Task: estimate the r²SCAN+rVV10 result for Bi2Se3 [P-3m1].
Answer: energy of formation -0.4 eV/atom
In experiments on Bi2Se3 (R-3m), the formation enthalpy is -33.45 kcal/mol (298 K, thermochemical measurement).

Task: estimate the r²SCAN+rVV10 result for Cs3Er2Br9 [R-3c].
Answer: energy of formation -2.2 eV/atom

Task: estimate the r2SCAN result for Ca3AsN [Pm-3m].
Answer: energy of formation -1.3 eV/atom

Q: What does r²SCAN+rVV10 give for LaYTe3 [Cmcm]?
A: The energy of formation is -1.8 eV/atom.

Q: What does r2SCAN give for SrAl2SiO3N2 [P212121]?
A: The energy of formation is -2.6 eV/atom.

Q: What does r2SCAN give for BaZnSnF6 [P3]?
A: The energy of formation is -3.0 eV/atom.

Q: What does r2SCAN give for Cs2Cd(SeO3)2 [R-3m]?
A: The energy of formation is -1.4 eV/atom.

Task: estimate the r²SCAN+U result for KTi2F7 [P2/m].
Answer: energy of formation -3.6 eV/atom

Q: What does r2SCAN give for Zr5Al2C3 [R-3m]?
A: The energy of formation is -0.8 eV/atom.

Task: estimate the r²SCAN+rVV10 result for elpasolite Cs2NaBiCl6.
Answer: energy of formation -1.9 eV/atom

Q: What does r²SCAN+rVV10 give for SrCa2As2 [P-3m1]?
A: The energy of formation is -1.4 eV/atom.

Task: estimate the r2SCAN result for CuGaCl4 [P-42c].
Answer: energy of formation -1.1 eV/atom